DFT results

Task: estimate the r2SCAN+rVV10, for the best-conducting or the mean polarisation result for Mo3Al2GeSi3 [No. 107] (remark: above a zero of ε1 at 0.99 eV that is too damped to count).
Answer: lowest plasmon energy for the electric field along the most conductive direction or averaged over directions 20.53 eV

Q: What does r2SCAN+rVV10, for the best-conducting or the mean polarisation give for CuSn2Sb3 [No. 156]?
A: The lowest plasmon energy for the electric field along the most conductive direction or averaged over directions is 14.57 eV.

Task: estimate the r2SCAN, for the best-conducting or the mean polarisation result for Sc4Os7Ge6 [No. 229] (remark: above a zero of ε1 at 0.72 eV that is too damped to count).
Answer: lowest plasmon energy for the electric field along the most conductive direction or averaged over directions 22.13 eV

Q: What does r2SCAN, for the best-conducting or the mean polarisation give for Pt6Si5 [P21/m] (remark: above a zero of ε1 at 0.81 eV that is too damped to count)?
A: The lowest plasmon energy for the electric field along the most conductive direction or averaged over directions is 20.83 eV.

Task: estimate the r2SCAN, for the best-conducting or the mean polarisation result for Hf2NbMn3 [No. 11] (wavelength: 633, thickness: 10) (remark: above a zero of ε1 at 0.87 eV that is too damped to count).
Answer: lowest plasmon energy for the electric field along the most conductive direction or averaged over directions 19.65 eV

Task: estimate the r2SCAN+rVV10, for the best-conducting or the mean polarisation result for Ti4GaC2 [Cmcm] (remark: above a zero of ε1 at 1.23 eV that is too damped to count).
Answer: lowest plasmon energy for the electric field along the most conductive direction or averaged over directions 18.90 eV

Q: What does r2SCAN+rVV10, for the best-conducting or the mean polarisation give for TaMo5 [C2/m] (remark: above a zero of ε1 at 2.06 eV that is too damped to count)?
A: The lowest plasmon energy for the electric field along the most conductive direction or averaged over directions is 11.11 eV.

Task: estimate the r2SCAN, for the best-conducting or the mean polarisation result for HfTi2Sn [No. 63] (remark: above a zero of ε1 at 0.16 eV that is too damped to count).
Answer: lowest plasmon energy for the electric field along the most conductive direction or averaged over directions 17.07 eV

Q: What does r2SCAN, for the best-conducting or the mean polarisation give for Hf3Si [No. 86] (remark: above a zero of ε1 at 1.12 eV that is too damped to count)?
A: The lowest plasmon energy for the electric field along the most conductive direction or averaged over directions is 18.04 eV.

Task: estimate the r2SCAN, for the best-conducting or the mean polarisation result for Ti4Zn2O [No. 227] (remark: above a zero of ε1 at 0.50 eV that is too damped to count).
Answer: lowest plasmon energy for the electric field along the most conductive direction or averaged over directions 15.63 eV

Task: estimate the r2SCAN+rVV10, for the best-conducting or the mean polarisation result for Li3IrIn4 [No. 139] (remark: above a zero of ε1 at 1.96 eV that is too damped to count).
Answer: lowest plasmon energy for the electric field along the most conductive direction or averaged over directions 11.96 eV

Task: estimate the r2SCAN, for the best-conducting or the mean polarisation result for LaGeBi [No. 63] (wavelength: 633, thickness: 10) (remark: above a zero of ε1 at 2.54 eV that is too damped to count).
Answer: lowest plasmon energy for the electric field along the most conductive direction or averaged over directions 14.22 eV

Task: estimate the r2SCAN+rVV10, for the best-conducting or the mean polarisation result for Ti8C3N4 [No. 12] (remark: above a zero of ε1 at 2.32 eV that is too damped to count).
Answer: lowest plasmon energy for the electric field along the most conductive direction or averaged over directions 12.43 eV

Q: What does r2SCAN, for the best-conducting or the mean polarisation give for Ni4SiB [No. 11] (remark: above a zero of ε1 at 0.79 eV that is too damped to count)?
A: The lowest plasmon energy for the electric field along the most conductive direction or averaged over directions is 20.34 eV.

Q: What does r2SCAN, for the best-conducting or the mean polarisation give for SrInBi2 [No. 123]?
A: The lowest plasmon energy for the electric field along the most conductive direction or averaged over directions is 11.21 eV.

Task: estimate the r2SCAN+rVV10, for the best-conducting or the mean polarisation result for Na3Cd11 [Immm].
Answer: lowest plasmon energy for the electric field along the most conductive direction or averaged over directions 8.08 eV

Task: estimate the PBEsol, for the best-conducting or the mean polarisation result for Ca3Zn [No. 63] (wavelength: 555, thickness: 10) (remark: above a zero of ε1 at 3.40 eV that is too damped to count).
Answer: lowest plasmon energy for the electric field along the most conductive direction or averaged over directions 9.43 eV

Task: estimate the r2SCAN, for the best-conducting or the mean polarisation result for ZrNiGa [No. 189] (remark: above a zero of ε1 at 0.77 eV that is too damped to count).
Answer: lowest plasmon energy for the electric field along the most conductive direction or averaged over directions 16.35 eV

Task: estimate the r2SCAN, for the best-conducting or the mean polarisation result for Bi5S7 [No. 12].
Answer: lowest plasmon energy for the electric field along the most conductive direction or averaged over directions 1.29 eV

Q: What does PBEsol, for the best-conducting or the mean polarisation give for Sr4PtCu3 [No. 25] (wavelength: 633, thickness: 10)?
A: The lowest plasmon energy for the electric field along the most conductive direction or averaged over directions is 6.57 eV.

Q: What does r2SCAN+rVV10, for the best-conducting or the mean polarisation give for Ti2VMo2 [No. 139] (remark: above a zero of ε1 at 2.95 eV that is too damped to count)?
A: The lowest plasmon energy for the electric field along the most conductive direction or averaged over directions is 10.97 eV.

Q: What does r2SCAN, for the best-conducting or the mean polarisation give for Zr3Fe4Si4 [No. 71] (remark: above a zero of ε1 at 0.33 eV that is too damped to count)?
A: The lowest plasmon energy for the electric field along the most conductive direction or averaged over directions is 18.92 eV.

Q: What does r2SCAN, for the best-conducting or the mean polarisation give for Mo11Cr5 [No. 6] (remark: above a zero of ε1 at 0.77 eV that is too damped to count)?
A: The lowest plasmon energy for the electric field along the most conductive direction or averaged over directions is 10.94 eV.

Task: estimate the r2SCAN, for the best-conducting or the mean polarisation result for Ti8C4N3 [C2/m] (remark: above a zero of ε1 at 1.82 eV that is too damped to count).
Answer: lowest plasmon energy for the electric field along the most conductive direction or averaged over directions 12.30 eV